Simulation summary

formula  symmetry  system  functional  remark  result
Nb2AsP  Imm2, orthorhombic  -0.5% uniaxial strain along [100]  PBE  doubtful  average DOS within approximately ±0.2 eV of the Fermi level 0.185 states/eV per atom
V2O5  I4/mmm, tetragonal  -  PBEsol  -  average DOS within approximately ±0.2 eV of the Fermi level 0.313 states/eV per atom
NiAs-type SnCu  P63/mmc, hexagonal  +1% uniaxial strain along [0001]  LAK  -  average DOS within approximately ±0.2 eV of the Fermi level 0.292 states/eV per atom; mean magnitude of the group velocity on the Fermi surface 11.69 10⁵ m/s
NbMo3  Cmmm, orthorhombic  -1% uniaxial strain along [010]  optB88-vdW  -  average DOS within approximately ±0.2 eV of the Fermi level 0.534 states/eV per atom; mean magnitude of the group velocity on the Fermi surface 7.017 10⁵ m/s; E(ε) − E(0) 1.354 meV/atom; uniaxial stress σ (positive in tension) -2.690 GPa
Na2ZnSiSe4  P-3m1, trigonal  on the lattice of Ag2ZnSiSe4  PBE+D3(BJ)  doubtful  average DOS within approximately ±0.2 eV of the Fermi level 0.436 states/eV per atom
HfNb4C2N3  R3m, rhombohedral  at 8 GPa  PBE  -  average DOS within approximately ±0.2 eV of the Fermi level 0.313 states/eV per atom
Rb2CuInF6  Fm-3m, cubic  -  PBEsol  -  average DOS within approximately ±0.2 eV of the Fermi level 0.443 states/eV per atom
TaHfC  P3m1, trigonal  -  PBEsol  -  average DOS within approximately ±0.2 eV of the Fermi level 0.931 states/eV per atom; mean magnitude of the group velocity on the Fermi surface 3.030 10⁵ m/s
Ti3Mo2Cu5  P3m1, trigonal  at 10 GPa  AM05  doubtful: the average over energy may be far from the value at the Fermi level itself, and can even change the other way  average DOS within approximately ±0.2 eV of the Fermi level 0.921 states/eV per atom
Pt2PdGe2  Amm2, orthorhombic  at 2.5 GPa  r2SCAN  -  average DOS within approximately ±0.2 eV of the Fermi level 0.369 states/eV per atom
TiVPbS6  -  sheet, on the lattice of TiVSnS6  PBEsol  -  average DOS within approximately ±0.2 eV of the Fermi level 0.348 states/eV per atom
TiMoN2  P-6m2, hexagonal  -1.5% biaxial strain in the (0001) plane  LDA  -  average DOS within approximately ±0.2 eV of the Fermi level 0.543 states/eV per atom
Pt3PdGeSi3  Pm, monoclinic  -  vdW-DF2  -  average DOS within approximately ±0.2 eV of the Fermi level 0.304 states/eV per atom
CoNiAl2  P21, monoclinic  -3% uniaxial strain along [100], other dimensions held  PBEsol  -  average DOS within approximately ±0.2 eV of the Fermi level 0.735 states/eV per atom; E(ε) − E(0) 10.24 meV/atom; uniaxial stress σ (positive in tension) -9.623 GPa
CuIn2SnO6  P-6m2, hexagonal  at 10 GPa  r2SCAN  doubtful: the average over energy may be far from the value at the Fermi level itself, and can even change the other way  average DOS within approximately ±0.2 eV of the Fermi level 0.104 states/eV per atom; electron spin polarization in an energy window around E_F -42.25 %
ScTaB2  Pmn21, orthorhombic  +1.5% biaxial strain in the (010) plane  PBE  -  average DOS within approximately ±0.2 eV of the Fermi level 0.524 states/eV per atom